Computed values

formula & symmetry & case & method & remark & result \\
\hline
BBe$_7$LiMg$_3$N$_8$ & No. 156 & - & r2SCAN with the gap of HSE06, with independent particles & - & maximum principal long-wavelength index of refraction 2.08; effective single-oscillator energy 10.6 eV \\
Ba3P & P63/mcm & (21-30) surface & r2SCAN+rVV10 & - & work function φ 2.38 eV \\
HfNTa$_2$ & No. 71 & - & rev-vdW-DF2 & - & net spin moment 0.00 μB/atom \\
Tl2BiInSe4 & R-3m & (0001) surface & r2SCAN meta-GGA & may be polar & surface energy 0.43 J m-2 \\
BC$_2$P(120) slab & No. 33 & - & r2SCAN meta-GGA & - & surface energy 2.22 J m-2 \\
As$_4$CdGe$_2$Zn(211) slab & No. 82 & - & r2SCAN+rVV10 & - & surface energy 0.79 J m-2 \\
Mg$_7$NiO$_8$ & No. 129 & - & r2SCAN+U & - & shear modulus 131 GPa; Young modulus 313 GPa \\
Ge$_2$SeZn & No. 160 & - & r2SCAN meta-GGA & - & net spin moment 0.00 μB/atom \\
In$_3$LiO$_6$Ta$_2$ & No. 193 & - & r2SCAN+rVV10, from the optical spectrum & - & free-carrier plasma frequency ω$_p$ 3.85 eV \\
TlPbTa3TeO10F2 & P212121 & - & r2SCAN meta-GGA & - & mass per unit volume 7.58 g/cc; decomposition energy (negative if stable) 44 meV atom⁻¹; crystal binding energy relative to isolated atoms 5.85 eV atom⁻¹ \\
Ta3NbC4 & Cmmm & - & Eliashberg theory (on r2SCAN's linear response, with PBEsol's spin-orbit correction) & - & r2SCAN superconducting coherence length in the clean limit, including any spin-orbit correction 49 nm; λ × mean-squared phonon energy from r2SCAN (SOC correction included, if any) 1246 meV²; ω$_{log}$ 21.5 meV \\
Bi$_2$Na$_3$Sn & No. 69 & - & r2SCAN+rVV10 & - & middle principal plasma frequency normalised by the highest 0.86; solar absorption efficiency of a flat surface 34 %; light transmittance τ$_v$ of a layer of thickness 10 nm under daylight illumination 47 %; −ε$_1$/ε$_2$ at 1064 nm 0.46; 1064 nm reflectivity 72 %; variation of reflectance R with polarisation at 1064 nm 46 points \\